Computed values

At the r²SCAN level, a Si3≡C• dangling bond near the SiO2/4H-SiC polar-face interfaces, model 3 (0.8 Å into the 4H-SiC from interface 2, the C face, (000-1), of 4H-SiC against SiO2, total charge 0, reaction: C-H → bare C + H in a nearby bond) (remark: one path at one site in one model; the bonds that change differ from those named; only H's modes are counted; the same calculation in HSE06 missed its lab check) shows a zero-point vibrational energy (ZPVE) correction to the forward barrier height, with H of -0.145 eV, a ΔE_ZPE‡ (forward, D) of -0.103 eV, a change in reverse barrier height due to zero-point energy, H case of -0.128 eV, a zero-point vibrational energy correction to the reverse activation barrier, deuterium isotope of -0.091 eV, a zero-point energy of the products minus that of the reactants, with hydrogen of -0.017 eV and a difference in zero-point energy between products and reactants, with deuterium of -0.012 eV. According to r²SCAN, a Si dangling bond (backed by three O) near the interface of SiO2 on Si(001) (model 2) (2.6 Å into the amorphous SiO2 from interface 1, total charge 0, reaction: Si-H + HF → Si-F + H2) (remark: one path at one site in one model; only H's modes are counted; not checked against measurements) has a zero-point vibrational energy (ZPVE) correction to the forward barrier height, with H of -0.125 eV, a ΔE_ZPE‡ (forward, D) of -0.088 eV, a change in reverse barrier height due to zero-point energy, H case of 0.056 eV, a zero-point vibrational energy correction to the reverse activation barrier, deuterium isotope of 0.040 eV, a zero-point energy of the products minus that of the reactants, with hydrogen of -0.181 eV and a difference in zero-point energy between products and reactants, with deuterium of -0.128 eV. At the r²SCAN level, an N dangling bond (backed by two Si) near the interface of nitrided SiO2 on Si0.75Ge0.25(110) strained to Si (0.3 Å into the amorphous SiO2 from interface 2, total charge +1, reaction: N-H + H in a bond of the channel → bare N + H2) (remark: one path at one site in one model; a route with other bond changes is lower; only H's modes are counted; not checked against measurements) shows a zero-point vibrational energy (ZPVE) correction to the forward barrier height, with H of -0.114 eV, a ΔE_ZPE‡ (forward, D) of -0.081 eV, a change in reverse barrier height due to zero-point energy, H case of 0.010 eV, a zero-point vibrational energy correction to the reverse activation barrier, deuterium isotope of 0.007 eV, a zero-point energy of the products minus that of the reactants, with hydrogen of -0.124 eV and a difference in zero-point energy between products and reactants, with deuterium of -0.088 eV. According to r²SCAN, a threefold-coordinated As with a dangling bond, bonded to one As, one Ga and one In, near the interface of Al2O3 on the As-terminated In0.5Ga0.5As(001) surface (1.4 Å into the In0.5Ga0.5As from interface 2, the lower As-terminated (001) face of In0.5Ga0.5As against Al2O3, total charge 0, reaction: As-H → bare As + H in a nearby bond) (remark: one path at one site in one model; the bonds that change differ from those named; the reactants have a lower arrangement; only H's modes are counted; not checked against measurements) has a zero-point vibrational energy (ZPVE) correction to the forward barrier height, with H of -0.074 eV, a ΔE_ZPE‡ (forward, D) of -0.052 eV, a change in reverse barrier height due to zero-point energy, H case of -0.076 eV, a zero-point vibrational energy correction to the reverse activation barrier, deuterium isotope of -0.054 eV, a zero-point energy of the products minus that of the reactants, with hydrogen of 0.002 eV and a difference in zero-point energy between products and reactants, with deuterium of 0.001 eV. According to r²SCAN, an As dangling bond with two Ga and one Al back bonds near the interface between Al2O3 and As-terminated GaAs(001) (1.0 Å into the GaAs from interface 2, the lower As-terminated (001) face of GaAs against Al2O3, total charge +1, reaction: among the atoms of As-H + H in a bond of the channel, a step that breaks As-Al and As-H and forms As-H and Ga-As) (remark: one path at one site in one model; a more direct path may be much lower; only H's modes are counted; not checked against measurements) has a zero-point vibrational energy (ZPVE) correction to the forward barrier height, with H of -0.083 eV, a ΔE_ZPE‡ (forward, D) of -0.059 eV, a change in reverse barrier height due to zero-point energy, H case of -0.105 eV, a zero-point vibrational energy correction to the reverse activation barrier, deuterium isotope of -0.075 eV, a zero-point energy of the products minus that of the reactants, with hydrogen of 0.022 eV and a difference in zero-point energy between products and reactants, with deuterium of 0.015 eV. According to r²SCAN, a twofold-coordinated N with a dangling bond (bonded to two Si) near Si3N4/GaN interfaces on polar GaN faces (2.7 Å into the amorphous Si3N4 from interface 1, the Ga face, (0001), of GaN against Si3N4, total charge 0, reaction: N• + H2 → N-H + H) (remark: one path at one site in one model; the released atom ends up bonded, not free; only H's modes are counted; not checked against measurements) has a zero-point vibrational energy (ZPVE) correction to the forward barrier height, with H of -0.095 eV, a ΔE_ZPE‡ (forward, D) of -0.067 eV, a change in reverse barrier height due to zero-point energy, H case of -0.192 eV, a zero-point vibrational energy correction to the reverse activation barrier, deuterium isotope of -0.136 eV, a zero-point energy of the products minus that of the reactants, with hydrogen of 0.097 eV and a difference in zero-point energy between products and reactants, with deuterium of 0.069 eV. According to r²SCAN, oxygen vacancy (V_O) close to the interface between amorphous SiO2 and amorphous InGaZnO4 (6.4 Å into the amorphous InGaZnO4 from interface 1, total charge +1, reaction: H in the O vacancy → the vacancy + H on a nearby anion) (remark: one path at one site in one model; only H's modes are counted; not checked against measurements) has a zero-point vibrational energy (ZPVE) correction to the forward barrier height, with H of -0.055 eV, a ΔE_ZPE‡ (forward, D) of -0.039 eV, a change in reverse barrier height due to zero-point energy, H case of -0.183 eV, a zero-point vibrational energy correction to the reverse activation barrier, deuterium isotope of -0.130 eV, a zero-point energy of the products minus that of the reactants, with hydrogen of 0.128 eV and a difference in zero-point energy between products and reactants, with deuterium of 0.090 eV. At the r²SCAN level, a regular O atom near the interface of HfO2/SiO2 on Si(001) (1.0 Å into the amorphous SiO2 from interface 1, the upper (001) face of Si against SiO2, total charge +1, reaction: H in a bond of the channel → H on the interface's O) (remark: one path at one site in one model; the reactants have a lower arrangement; only H's modes are counted; not checked against measurements) shows a zero-point vibrational energy (ZPVE) correction to the forward barrier height, with H of -0.100 eV, a ΔE_ZPE‡ (forward, D) of -0.071 eV, a change in reverse barrier height due to zero-point energy, H case of -0.184 eV, a zero-point vibrational energy correction to the reverse activation barrier, deuterium isotope of -0.130 eV, a zero-point energy of the products minus that of the reactants, with hydrogen of 0.084 eV and a difference in zero-point energy between products and reactants, with deuterium of 0.059 eV. At the r²SCAN level, a Si dangling bond (backed by three Si, a centre of the Pb family) near the interface of Si4O5N2/Si(001) (0.9 Å into the Si from interface 1, total charge 0, reaction: Si-H → bare Si + H in a nearby bond) (remark: one path at one site in one model; only H's modes are counted; the same calculation in HSE06 missed its lab check) shows a zero-point vibrational energy (ZPVE) correction to the forward barrier height, with H of -0.071 eV, a ΔE_ZPE‡ (forward, D) of -0.050 eV, a change in reverse barrier height due to zero-point energy, H case of -0.051 eV, a zero-point vibrational energy correction to the reverse activation barrier, deuterium isotope of -0.036 eV, a zero-point energy of the products minus that of the reactants, with hydrogen of -0.020 eV and a difference in zero-point energy between products and reactants, with deuterium of -0.014 eV. According to r²SCAN, a regular O atom near the interface of amorphous Al2O3 on amorphous InGa3Zn2O8 (5.2 Å into the amorphous Al2O3 from interface 1, total charge +1, reaction: O-H → H on another O, sought towards the channel's middle) (remark: one path at one site in one model; the reactants have a lower arrangement; only H's modes are counted; not checked against measurements) has a zero-point vibrational energy (ZPVE) correction to the forward barrier height, with H of -0.140 eV, a ΔE_ZPE‡ (forward, D) of -0.099 eV, a change in reverse barrier height due to zero-point energy, H case of -0.130 eV, a zero-point vibrational energy correction to the reverse activation barrier, deuterium isotope of -0.092 eV, a zero-point energy of the products minus that of the reactants, with hydrogen of -0.009 eV and a difference in zero-point energy between products and reactants, with deuterium of -0.007 eV. According to r²SCAN, regular In-O bond near the a-Al2O3/a-InGaZnO4 interface (3.3 Å into the amorphous InGaZnO4 from interface 2, total charge 0, reaction: In-O + H2O → In-OH + H-O) (remark: one path at one site in one model; may include a change elsewhere in the stack; the products have a lower arrangement; only H's modes are counted, with one too many at the saddle; not checked against measurements) has a zero-point vibrational energy (ZPVE) correction to the forward barrier height, with H of -0.112 eV, a ΔE_ZPE‡ (forward, D) of -0.080 eV, a change in reverse barrier height due to zero-point energy, H case of -0.086 eV, a zero-point vibrational energy correction to the reverse activation barrier, deuterium isotope of -0.061 eV, a zero-point energy of the products minus that of the reactants, with hydrogen of -0.027 eV and a difference in zero-point energy between products and reactants, with deuterium of -0.019 eV. According to r²SCAN, oxygen vacancy (V_O) close to the interface between amorphous La2O3 and amorphous SiO2 (1.8 Å into the amorphous La2O3 from interface 1, total charge 0, reaction: the O vacancy + H2 → 2 H on its cations) (remark: one path at one site in one model; the products have a lower arrangement; a lower spin state wasn't relaxed; only H's modes are counted, with one too many at the saddle; not checked against measurements) has a zero-point vibrational energy (ZPVE) correction to the forward barrier height, with H of -0.021 eV, a ΔE_ZPE‡ (forward, D) of -0.015 eV, a change in reverse barrier height due to zero-point energy, H case of 0.098 eV, a zero-point vibrational energy correction to the reverse activation barrier, deuterium isotope of 0.070 eV, a zero-point energy of the products minus that of the reactants, with hydrogen of -0.120 eV and a difference in zero-point energy between products and reactants, with deuterium of -0.085 eV. At the r²SCAN level, a Si dangling bond (backed by two Si and one Ge, a centre of the Pb family) near the interface of SiO2 on Si0.5Ge0.5(001) strained to Si (0.9 Å into the Si0.5Ge0.5 from interface 1, total charge +1, reaction: Si-H + H on an anion → bare Si + H2) (remark: one path at one site in one model; the reactants have a lower arrangement; a lower spin state wasn't relaxed; only H's modes are counted; the same calculation in HSE06 missed its lab check) shows a zero-point vibrational energy (ZPVE) correction to the forward barrier height, with H of -0.132 eV, a ΔE_ZPE‡ (forward, D) of -0.093 eV, a change in reverse barrier height due to zero-point energy, H case of 0.037 eV, a zero-point vibrational energy correction to the reverse activation barrier, deuterium isotope of 0.026 eV, a zero-point energy of the products minus that of the reactants, with hydrogen of -0.169 eV and a difference in zero-point energy between products and reactants, with deuterium of -0.120 eV. At the r2SCAN+rVV10 level, a regular Al-Sn bond near the interface of amorphous Al2O3 on SnO(001) (0.7 Å into the SnO from interface 1, total charge 0, reaction: Al-Sn + H2 → Al-H + H-Sn) (remark: one path at one site in one model; the reactants have a lower arrangement; only H's modes are counted; not checked against measurements) shows a zero-point vibrational energy (ZPVE) correction to the forward barrier height, with H of -0.041 eV, a ΔE_ZPE‡ (forward, D) of -0.029 eV, a change in reverse barrier height due to zero-point energy, H case of -0.064 eV, a zero-point vibrational energy correction to the reverse activation barrier, deuterium isotope of -0.045 eV, a zero-point energy of the products minus that of the reactants, with hydrogen of 0.023 eV and a difference in zero-point energy between products and reactants, with deuterium of 0.016 eV. At the r²SCAN level, oxygen vacancy (V_O) close to the interface between amorphous HfO2 and amorphous Al2O3 (0.9 Å into the amorphous Al2O3 from interface 1, total charge 0, reaction: the O vacancy + H2 → 2 H on its cations) (remark: one path at one site in one model; the products have a lower arrangement; only H's modes are counted; not checked against measurements) shows a zero-point vibrational energy (ZPVE) correction to the forward barrier height, with H of -0.115 eV, a ΔE_ZPE‡ (forward, D) of -0.081 eV, a change in reverse barrier height due to zero-point energy, H case of -0.066 eV, a zero-point vibrational energy correction to the reverse activation barrier, deuterium isotope of -0.047 eV, a zero-point energy of the products minus that of the reactants, with hydrogen of -0.048 eV and a difference in zero-point energy between products and reactants, with deuterium of -0.034 eV. According to r²SCAN, a regular Hf-O bond near the interface of amorphous HfO2 on amorphous In2O3 (2.0 Å into the amorphous HfO2 from interface 1, total charge 0, reaction: Hf-O + H2O → Hf-OH + H-O) (remark: one path at one site in one model; the bonds that change differ from those named; may include a change elsewhere in the stack; only H's modes are counted, with one too many at the saddle; not checked against measurements) has a zero-point vibrational energy (ZPVE) correction to the forward barrier height, with H of 0.007 eV, a ΔE_ZPE‡ (forward, D) of 0.005 eV, a change in reverse barrier height due to zero-point energy, H case of 0.011 eV, a zero-point vibrational energy correction to the reverse activation barrier, deuterium isotope of 0.008 eV, a zero-point energy of the products minus that of the reactants, with hydrogen of -0.004 eV and a difference in zero-point energy between products and reactants, with deuterium of -0.003 eV.